Simulation summary

- Ta_i in amorphous SiO₂, net charge 0, mean of per-cell minimum-energy sites: r²SCAN (remark: this method missed its lab check; a learned potential made the glass) shortest Ta–X distance (X = any atom) 1.89 Å